{"compound": "TaPt", "space_group": "P4/mmm", "system": "(211) surface", "method": "r2SCAN", "workfunction [eV]": 4.4}
{"compound": "MnB", "space_group": "Cmcm", "system": "(130) surface", "method": "r2SCAN", "workfunction [eV]": 4.4}
{"compound": "HfTiSb", "space_group": "I4/mmm", "system": "(112) surface", "method": "r2SCAN", "workfunction [eV]": 4.0}
{"compound": "PtPb", "space_group": "P63/mmc", "system": "(11-20) surface plane", "method": "r2SCAN", "workfunction [eV]": 4.3}
{"compound": "TbIr2P", "space_group": "P21/c", "system": "(001) surface plane", "method": "r2SCAN", "workfunction [eV]": 2.6}
{"compound": "Ti2TaRe2Au2", "space_group": "I4/mmm", "system": "(001) surface", "method": "r2SCAN", "workfunction [eV]": 4.9}
{"compound": "Sc5ZrC4", "space_group": "C2/m", "system": "(100) surface", "method": "r2SCAN", "workfunction [eV]": 3.5}
{"compound": "LiRuAl2", "space_group": "Fm-3m", "system": "(111) surface plane", "method": "r2SCAN", "workfunction [eV]": 3.5}
{"compound": "CoNi2", "space_group": "R-3m", "system": "(10-17) surface plane", "method": "r2SCAN", "workfunction [eV]": 4.7}
{"compound": "Sc2HfTaOs4", "space_group": "R-3m", "system": "(11-20) surface plane", "method": "r2SCAN", "workfunction [eV]": 4.4}
{"compound": "LaCuAs2", "space_group": "P4/nmm", "system": "(101) surface plane", "method": "r2SCAN+rVV10", "workfunction [eV]": 4.4}
{"compound": "CoPt", "space_group": "C2/m", "system": "(001) surface", "method": "r2SCAN", "workfunction [eV]": 5.1}
{"compound": "RuAl2", "space_group": "I4/mmm", "system": "(001) surface", "method": "r2SCAN", "workfunction [eV]": 2.9}
{"compound": "La3SnO", "space_group": "Pm-3m", "system": "(110) surface", "method": "r2SCAN+rVV10", "workfunction [eV]": 2.5}
{"compound": "Ni4Ge3Si", "space_group": "P21/m", "system": "(210) surface plane, no spin", "method": "r2SCAN", "workfunction [eV]": 5.0}
{"compound": "RhPtGe4", "space_group": "P4/mmm", "system": "(100) surface plane", "method": "r2SCAN", "workfunction [eV]": 4.7}